| Compound | Symmetry | Theory | Remark | Highest-frequency Γ mode without LO–TO splitting [cm^-1] |
|---|---|---|---|---|
| ordered KLiSe$_{0.5}$Te$_{0.5}$ | P4mm, No. 99 | PET-MAD-S 1.6 (machine-learned potential) | without LO-TO splitting | 347 |